Computed values

compound	case	method	remark	result
the gas-phase dissociation Si(nPr)Cl3⁻ → Si(nPr)Cl2⁻ + Cl	-	ωB97M-V//ωB97X-D3(BJ)	not checked against measurements	energy of dissociation at 0 K 2.83 eV
bare wurtzite ZnO(10-10)	reaction Zn(Me2amd)* + H(Me2amd)(g) → Zn(Me2amd)2* + H* (on O) (Me2amd = N,N'-dimethylacetamidinate) at a top Zn atom (originally bonded to 3 O), 1.34 nm² cell	rev-vdW-DF2//r2SCAN+rVV10	not checked against measurements; a state may be metastable; crowded by its periodic images	energy of reaction for ligand uptake -1.45 eV